SevenNet-0 (machine-learned potential) run on BaZrTi2O7 in Imma, no. 74 (remark: without LO-TO splitting) finished: maximum zone-center phonon frequency (no LO-TO splitting) = 883 cm-1
PBE run on GaAlNAs in R3m, no. 160, -1% uniaxial strain along [0001] finished: near-Fermi-level density of states (DOS, window half-width ≈ 0.2 eV) = 0.143 states/eV per atom, energy difference ΔE with respect to the unstrained lattice = 1.054 meV per atom, applied uniaxial stress (σ > 0 for tension) = -1.855 GPa
PBEsol run on HfGeTi2O8 in Pmm2, no. 25 finished: cell volume per atom = 11.4 Å³ per atom
PBEsol run on Ti3CN2 in C2/m, no. 12 finished: cell volume per atom = 9.5 Å³ per atom